First-principles data

[r2SCAN+rVV10] Cs2LiGeBr5 in Cmc21: average Bader volume per Cs atom = 37.8 Å3, average Bader volume per Li atom = 3.9 Å3, average Bader volume per Ge atom = 18.6 Å3, average Bader volume per Br atom = 41.7 Å3
[DFT-r2SCAN] Heusler ScPd2Ga: average Bader volume per Sc atom = 9.9 Å3, average Bader volume per Pd atom = 19.5 Å3, average Bader volume per Ga atom = 14.6 Å3
[r2SCAN+rVV10] La4PtPSe2 in P2/m: average Bader volume per La atom = 22.7 Å3, average Bader volume per Pt atom = 34.4 Å3, average Bader volume per P atom = 32.1 Å3, average Bader volume per Se atom = 33.4 Å3
[DFT-r2SCAN] Hf2TaAg in P4/mmm: average Bader volume per Hf atom = 16.9 Å3, average Bader volume per Ta atom = 22.8 Å3, average Bader volume per Ag atom = 22.9 Å3